Simulation summary

* amorphous MoO3 with 4.1 OH per nm² (a model of molybdenum's native oxide), carrying the product of O-H* + Mo(NtBu)2(NMe2)2 → O-Mo(NtBu)2(NMe2)* + HNMe2, reaction Mo(NtBu)2(NMe2)* + H2 → MoH(NtBu)2* + HNMe2, 1.46 nm² cell, gas at 10 Pa: transition-state theory on rev-vdW-DF2//r2SCAN+rVV10 (remark: not checked against measurements; from a constrained structure, not a true saddle; one patch of a glass that a learned potential made; with estimated vibrations) Arrhenius activation energy of the reaction from the adsorbed state at 250 °C 1.06 eV, log10[k(250 °C)/s⁻¹] for the adsorbed precursor state reacting 1.7, lg of the reactive collision probability at the surface at 250 °C -11.2
* clean (10$\bar{1}$0) surface of ruthenium, reaction MoCl5 → MoCl4* + Cl*, A = 0.92 nm², P = 10 Pa: transition-state theory on r2SCAN+rVV10 (remark: this method missed its lab check on sticking probabilities; r2SCAN+rVV10's magnetism here may be an artefact) Arrhenius activation energy of the reaction from the adsorbed state at 250 °C 0.22 eV, log10 of the first-order pre-exponential factor for reaction of the adsorbed species in s⁻¹ at 250 °C 12.9, log10[k(250 °C)/s⁻¹] for the adsorbed precursor state reacting 10.8, lg(k$_{rev}$/s⁻¹), T = 250 °C 3.2, lg of the reactive collision probability at the surface at 250 °C 0.0